- Ir6 Nb1 Zn5 (Cmmm): DFT-r2SCAN n(Nb 4d) per atom summed over filled states 4.1, centroid of the occupied Nb 4d PDOS (EF = 0) -3.82 eV, n(Ir 5d) per atom summed over filled states 8.3, centroid of the occupied Ir 5d PDOS (EF = 0) -2.71 eV, n(Zn 3d) per atom summed over filled states 10, centroid of the occupied Zn 3d PDOS (EF = 0) -6.99 eV
- AgCuHgGeS4 (I-4): DFT-r2SCAN n(Ge 4s) per atom summed over filled states 1.2, centroid of the occupied Ge 4s PDOS (E_VBM = 0) -10.79 eV, n(Ge 4p) per atom summed over filled states 2.1, n(S 3p) per atom summed over filled states 4.8, centroid of the occupied S 3p PDOS (E_VBM = 0) -3.70 eV
- Ga1 Sn3 Ti12 (Pmmm): DFT-r2SCAN n(Ti 3d) per atom summed over filled states 2.9, centroid of the occupied Ti 3d PDOS (EF = 0) -1.30 eV, n(Ga 4s) per atom summed over filled states 1.2, centroid of the occupied Ga 4s PDOS (EF = 0) -6.92 eV, n(Ga 4p) per atom summed over filled states 2.9, centroid of the occupied Ga 4p PDOS (EF = 0) -2.39 eV
- Mg1 Sn3 Sr2 Zn4 (P-4m2): DFT-r2SCAN n(Zn 3d) per atom summed over filled states 10, centroid of the occupied Zn 3d PDOS (EF = 0) -7.68 eV, n(Sn 5s) per atom summed over filled states 1.7, centroid of the occupied Sn 5s PDOS (EF = 0) -7.74 eV, n(Sn 5p) per atom summed over filled states 4.1, centroid of the occupied Sn 5p PDOS (EF = 0) -2.66 eV
- K1 O6 Os1 Te1 (P312): DFT-r2SCAN n(Te 5p) per atom summed over filled states 1.3, centroid of the occupied Te 5p PDOS (E_VBM = 0) -6.48 eV, n(O 2p) per atom summed over filled states 4.9, centroid of the occupied O 2p PDOS (E_VBM = 0) -3.73 eV
- YMgNiPd (F-43m): DFT-r2SCAN n(Y 4d) per atom summed over filled states 2.3, centroid of the occupied Y 4d PDOS (EF = 0) -2.43 eV, n(Ni 3d) per atom summed over filled states 9.0, centroid of the occupied Ni 3d PDOS (EF = 0) -1.52 eV, n(Pd 4d) per atom summed over filled states 9.4, centroid of the occupied Pd 4d PDOS (EF = 0) -3.43 eV
- Ni2 O16 P4 Sr2 Zn1 (P1): r²SCAN+U n(Zn 3d) per atom summed over filled states 9.9, centroid of the occupied Zn 3d PDOS (E_VBM = 0) -4.43 eV, n(Ni 3d) per atom summed over filled states 8.1, centroid of the occupied Ni 3d PDOS (E_VBM = 0) -3.15 eV, n(P 3p) per atom summed over filled states 1.0, centroid of the occupied P 3p PDOS (E_VBM = 0) -5.14 eV
- Ge4 Ni2 Pd1 (R-3m): DFT-r2SCAN n(Ni 3d) per atom summed over filled states 8.9, centroid of the occupied Ni 3d PDOS (EF = 0) -2.59 eV, n(Pd 4d) per atom summed over filled states 9.2, centroid of the occupied Pd 4d PDOS (EF = 0) -3.70 eV, n(Ge 4s) per atom summed over filled states 1.5, centroid of the occupied Ge 4s PDOS (EF = 0) -8.89 eV